Calculated properties

Q: What does r²SCAN+rVV10 give for EuMg2Sb2 in P-3m1 (evaluated at temperature T = 600 K)?
A: The κph ∥ a is 2.8 W/m-K, the κL along b is 2.8 W/m-K and the κL,c is 2.9 W/m-K.

Task: estimate the hybrid DFT (HSE06) result for scandium tribromide in R-3.
Answer: high-frequency dielectric constant ε∞ 3.70, n 1.92, birefringence 0.139, below-bandgap Fresnel reflectance 0.100 and electronic dipole polarizability 13.5 Å³ per formula unit